Formula  Symmetry  System  Method  Calculated energy band gap [eV]  experimental value
Ta2O5  Pmmn  +4.5% biaxial strain in the (001) plane  r2SCAN+D3(BJ)  2.6  unstrained Ta2O5 (phase not stated): band gap 4.0 eV
In3AlAs2Sb2  Pmm2, orthorhombic  [010] axis strained uniaxially by +2%  HSE  0.3  -
MgCd3SeTe3  Amm2, orthorhombic  -  HSE  1.6  -
TaCoGe  P4/nmm, tetragonal  lattice parameters set to ZrCoGe values  AM05  0.0  -
GaAl2N2As  I-4m2, tetragonal  -  MS1  0.0  -
Cd2OS  P3m1  at 1 GPa  r2SCANh  0.5  -
Nb2Au  P4/nmm, tetragonal  -  r2SCAN+SOC  0.0  -
Hf2Zr2O  P4/mmm, tetragonal  -  HSE  0.0  -
GeSiO4  Pmmm, orthorhombic  -  GGA-PBEsol  2.9  -
Sc2ZrN3  Immm, orthorhombic  -  HSE12s  0.0  -
Br2ICl  C2/m, monoclinic  ε_biax = -3% in the (001) plane  M11-L  1.5  -
Zr2NiAg  Fm-3m  -  LDA  0.0  -
Sc2AsPS8  P1, triclinic  -  r2SCAN+D3(BJ)-ATM  1.7  -
CaMgPd2Ga2  P-3m1, trigonal  -  HSE  0.0  -
Mo6PtGa  Pm-3, cubic  -  HISS+SOC  0.0  -
Li3AgBr2  I4/mmm  -  r2SCANh  0.8  -